Calculated properties

DFT-LDA run on MoSeO4 in P2/m, #10, external pressure of 7.5 GPa finished: DOS near EF (about ±0.4 eV) = 0.451 states/eV per atom, maximum local spin moment = 0.910 μB
GGA-PBEsol run on VTe2, sheet, on the lattice of CrTe2 finished: DOS near EF (about ±0.4 eV) = 0.819 states/eV per atom, maximum local spin moment = 0.951 μB